Formula & Case & Theory & Remark & Bader charge of the attacked Mg [e] & Bader charge of the leaving O [e] & Bader charge of the molecule's O [e] & Bader charge of the transferred H [e] \\
\hline
non-crystalline CaMgSi2O6 & reaction Mg-O + H2O → Mg-OH + H-O of one molecule with one Mg-O bond, at one 2.1 Å bond picked for a low transition state, with the attacked Mg bonded to 4 O, and the leaving O to 1 Si, 1 Mg and 2 Ca at angles of 92°, 97° and 110° to the bond, in the product & r2SCAN+rVV10 & a learned potential made the glass; other bonds change too; the molecule falls apart with next to no barrier & 1.70 & -1.53 & -1.43 & 0.66 \\